{"compound": "bare TiN(100) surface relative to an amorphous Si3N4 surface with NH2 and NH densities of 4.3 and 4.3 nm⁻²", "system": "initial uptake of bis(ethylcyclopentadienyl)ruthenium after the inhibitor dichlorodimethylsilane (100 Pa; a layer with a one-molecule gap in each cell wherever it stays), precursor at 10 Pa", "method": "transition-state theory on optB88-vdW//r²SCAN+rVV10 (no better than guessing on published processes)", "remark": "r2SCAN+rVV10 missed its lab check on sticking probabilities; first steps on ideal surfaces, not a film's selectivity; one patch of a glass that a learned potential made; the slab has a lower form; this approach missed its lab check on selectivity; uptake on TiN(100) may be too high", "log10 of the uptake rate on TiN(100) over that on Si3N4 at 150 °C": 22.7}